{"compound": "orthorhombic Rh1 Si1", "space_group": "Pnma", "system": "Mo dissolved, chemical-potential range limited by precipitation of the pure elements or by vacancies forming spontaneously, without other compounds as competing phases", "method": "PBEsol on r²SCAN geometries", "remark": "the same calculation in r2SCAN missed its lab check; this route is in doubt", "equilibrium activation energy Q for diffusion via Rh vacancies in the Rh-rich limit, measured from its lowest-energy site [eV]": 5.45, "equilibrium activation energy Q for diffusion via Rh vacancies in the Si-rich limit, measured from its lowest-energy site [eV]": 3.68}